Task: estimate the r2SCAN ΔSCF on r2SCAN+rVV10 geometries result for a Cl atom (bonded to C of the surface) of reacted Cl2 (split into CH3Cl (with CH3 from the slab, with no bond to the surface) and Cl (on Si)) on α-cristobalite SiO2(101) surface with 4.9 Si-CH3 groups per nm² (surface coverage 0.61 nm⁻²) (remark: not checked against measurements; other products may be lower).
Answer: Cl 2p3/2 XPS chemical shift referenced to the Cl-bonded Cl atom of gas-phase Cl2 -2.82 eV, ΔBE_initial(Cl 2p3/2) vs Cl bonded to Cl in gas-phase Cl2 -2.03 eV and final-state contribution to the Cl 2p3/2 core-level shift relative to Cl bonded to Cl in gas-phase Cl2 -0.79 eV

Q: What does PBEsol ΔSCF on r2SCAN+rVV10 geometries give for a Cl atom (bonded to Hf, and to Zr of the surface; one of 2 alike) of intact adsorbed HfCl4 on (-111)-oriented monoclinic ZrO2 after surface hydroxylation (4.5 × 10¹⁴ OH/cm² in bridging sites) (surface coverage 0.75 nm⁻²) (remark: not checked against measurements; a bond of the surface opens)?
A: The Cl 2p3/2 binding energy shift relative to Cl bonded to Hf in gas-phase HfCl4 is -2.58 eV.

Task: estimate the HSE06 ΔSCF on r2SCAN+rVV10 geometries result for a Cl atom (in ClMoO2; bonded to Mo) of the adsorbed product of the step Si-H* + MoO2Cl2 → Si-MoO2Cl* + HCl on 4H-SiC(0001) slab with one H atom bonded to each top-layer Si atom (surface coverage 1.02 nm⁻²) (remark: not checked against measurements; the product may have lower forms).
Answer: Cl 2p3/2 binding energy shift relative to Cl bonded to Mo in gas-phase MoO2Cl2 -2.12 eV

Task: estimate the PBEsol ΔSCF on r2SCAN+rVV10 geometries result for a Cl atom (in ClSi; bonded to Si) of reacted SiH3Cl (split into ClSi (on Ir) and 3 × H (on Ir)) on clean Ir(111) surface (surface coverage 0.98 nm⁻²) (remark: not checked against measurements; other products may be lower).
Answer: Cl 2p3/2 binding energy shift relative to Cl bonded to Si in gas-phase SiH3Cl (work function of the adsorbate-free surface added) -1.07 eV

Task: estimate the RPBE ΔSCF on r2SCAN+rVV10 geometries result for a Cl atom (bonded to 3 Mo of the surface) of the adsorbed product of the step MoCl5 → MoCl4* + Cl* on clean Mo(110) surface (surface coverage 0.89 nm⁻²) (remark: not checked against measurements; the product may have lower forms).
Answer: Cl 2p3/2 binding energy shift relative to Cl bonded to H in gas-phase HCl (work function of the adsorbate-free surface added) -3.58 eV

Task: estimate the RPBE ΔSCF on r2SCAN+rVV10 geometries result for a Cl atom (bonded to B) of intact adsorbed BCl3 on clean Al(111) surface (surface coverage 0.91 nm⁻²) (remark: not checked against measurements).
Answer: Cl 2p3/2 binding energy shift relative to Cl bonded to B in gas-phase BCl3 (work function of the adsorbate-free surface added) -3.59 eV

Q: What does RPBE ΔSCF on r2SCAN+rVV10 geometries give for a Cl atom (bonded to Si, and to Ru of the surface) of intact adsorbed SiH3Cl on bare RuAl(110) (coverage 1.00 per nm²) (remark: not checked against measurements; at best metastable, as a reacted form is lower)?
A: The Cl 2p3/2 binding energy shift relative to Cl bonded to Si in gas-phase SiH3Cl (work function of the adsorbate-free surface added) is -1.41 eV.

Q: What does RPBE ΔSCF on r2SCAN+rVV10 geometries give for a Cl atom (in AlCl2; bonded to Al) of reacted AlCl3 (split into AlCl2 (on Rh) and Cl (on Rh)) on clean Rh(111) surface (surface coverage 1.01 nm⁻²) (remark: not checked against measurements; other products may be lower)?
A: The Cl 2p3/2 binding energy shift relative to Cl bonded to Al in gas-phase AlCl3 (work function of the adsorbate-free surface added) is -2.89 eV.

Q: What does PBEsol ΔSCF on r2SCAN+rVV10 geometries give for a Cl atom (in Cl3Ti; bonded to Ti; accepting an H bond from N; Cl-Ti 2.31 Å; one of 2 alike) of the adsorbed product of the step N-H* + TiCl4 → N-TiCl3* + HCl on NH-terminated TiN(111) (1 ML of NH on the sites of the next N layer) (surface coverage 1.08 nm⁻²) (remark: not checked against measurements; an idealized termination; the product may have lower forms)?
A: The Cl 2p3/2 binding energy shift relative to Cl bonded to Ti in gas-phase TiCl4 (work function of the adsorbate-free surface added) is -5.54 eV.

Task: estimate the HSE06 ΔSCF on r2SCAN+rVV10 geometries result for a Cl atom (bonded to Mo) of intact adsorbed MoO2Cl2 on adsorbate-free Ge(100) with buckled Ge-Ge dimers in a p(2×2) arrangement (surface coverage 0.78 nm⁻²) (remark: not checked against measurements; less sure, as electrons probably drifted into a level that the hole pulls down).
Answer: Cl 2p3/2 binding energy shift relative to Cl bonded to Mo in gas-phase MoO2Cl2 -3.35 eV

Q: What does RPBE ΔSCF on r2SCAN+rVV10 geometries give for a Cl atom (in Cl3OW; bonded to W) of reacted WOCl4 (split into Cl3OW (on Ru) and Cl (on Ru)) on clean Ru(0001) surface (surface coverage 0.99 nm⁻²) (remark: not checked against measurements; other products may be lower)?
A: The Cl 2p3/2 binding energy shift relative to Cl bonded to W in gas-phase WOCl4 (work function of the adsorbate-free surface added) is -2.52 eV.

Q: What does PBEsol ΔSCF on r2SCAN+rVV10 geometries give for a Cl atom (bonded to Al; one of 3 alike) of intact adsorbed AlCl3 on a-Si3N4 with 4.3 NH2/nm² and 4.3 NH/nm² (surface coverage 0.86 nm⁻²) (remark: not checked against measurements; one small patch, and a learned potential made the glass; the surface is metastable, as it has a lower form)?
A: The Cl 2p3/2 binding energy shift relative to Cl bonded to Al in gas-phase AlCl3 is -3.41 eV.